When a surface Al atom (bonded to 6 Ni and 4 Al, and to W of the adsorbate; 0.1 Å above the adsorbate-free surface's top heavy atom) beside reacted W(CO)6 (split into C5O5W (on Al and Ni) and CO (on Ni)) on bare NiAl(110) (coverage 1.08 per nm²) is calculated with r2SCAN+rVV10 (remark: other products may be lower), the smallest bonded Al–Ni distance is 2.45 angstrom, the longest Al–Ni bond is 2.58 angstrom, the smallest bonded Al–Al distance is 2.85 angstrom, the d_max(Al–Al) is 2.97 angstrom and the distance from surface Al to the bonded W atom of the adsorbate is 2.83 angstrom.